DFT results

At the r2SCAN meta-GGA level, TaHf2Si3C6 [P3m1] (on the lattice of TaTi2Si3C6) (remark: doubtful: the average over energy may be far from the value at the Fermi level itself, and can even change the other way) shows an electronic density of states near the Fermi level (within about 0.4 eV) of 0.164 states/eV per atom.
According to GFN1-xTB (tight binding), ZrW₃Se₈ [Pmm2, no. 25] (+0.5% uniaxial strain parallel to [001]) has an electronic density of states near the Fermi level (within about 0.4 eV) of 0.314 states/eV per atom, an elastic strain energy of 0.172 meV atom⁻¹ and a uniaxial tensile stress (negative in compression) of 0.593 GPa.
At the r2SCAN meta-GGA level, MoSiC₂ [P3m1, no. 156] (P3m1-type order, 25% pairs of dissimilar atoms) shows an electronic density of states near the Fermi level (within about 0.4 eV) of 0.388 states/eV per atom.
At the DFT (PBEsol) level, Rh₅B₄ [P6₃/mmc, no. 194] (-2% uniaxial strain parallel to [112̄0]) (remark: doubtful) shows an electronic density of states near the Fermi level (within about 0.4 eV) of 0.322 states/eV per atom.